Within transition-state theory on rev-vdW-DF2//r2SCAN+rVV10, the reaction [C4H10O3P]* + Mo(CO)6 → [C4H10O3P]Mo(CO)5* + CO at a full inhibitor layer of butylphosphonic acid (bound by BuPO3H2 → PC4H10O3* + ½ H2; 5.6 per nm²), less one molecule per cell, on clean (100) surface of TiN (cell footprint 1.78 nm², gas pressure set to 10 Pa) (remark: not checked against measurements; from a constrained structure, not a true saddle; its electronic state is in doubt; with estimated vibrations) is found to have an Arrhenius activation energy of the surface reaction starting from the adsorbed state at 250 °C of 4.05 eV and a log10 of the rate constant from the adsorbed state in s⁻¹ at 250 °C of -28.4.